First-principles data

With rev-vdW-DF2, we obtain for CHCHCCHCH adsorbed on the Ni (111) facet a shortest adsorbate-to-substrate C–Ni bond distance of 1.89 Å, a maximum C–H bond distance in the adsorbate of 1.11 Å and a largest C-C bond length inside the adsorbate of 1.44 Å.
With RPBE, we obtain for CF on the bare NiAl(110) surface (adsorbed as the whole molecule, 1.08 per square nanometre) (remark: at best metastable, as a reacted form is lower in r2SCAN+rVV10) a shortest C(adsorbate)-Ni(surface) bond length of 1.93 Å.